Calculated properties

* hydroxylated α-Al2O3(0001) slab carrying 15.3 bridging OH groups per square nanometer of surface, surface O atom (bonded to H and 2 Al, and to In of the adsorbate; donating 2 H bonds to O; level with the adsorbate-free surface's top heavy atom; one of 2 alike) beside intact adsorbed InCl3, at a coverage of 0.73/nm²: PBEsol ΔSCF on r2SCAN+rVV10 geometries (remark: its lab check passed, but had no case like this) core-level O 1s binding energy (from the vacuum level of the adsorbate-free surface, calibrated to one measured line) 535.92 eV, core-level O 1s binding-energy shift (relative to the substrate's own line) 1.58 eV